DFT results

We ran GGA-PBEsol on S diffusion along the Σ11 (113)[1-10] symmetric tilt grain boundary in fcc Ir (remark: the same calculation in r2SCAN missed its lab check) and found that its segregation energy from the Ir lattice interior, most stable bulk site as reference (negative = stable segregation) is -0.88 eV.